TiHfTaNbO8 (space group P-1) by AM05 (remark: doubtful: the cell and its end members may not have kept one structure) -> mixing energy relative to TiHf₂NbO₈ and TiTa₂NbO₈ in the C2/m structure 3.706 meV/atom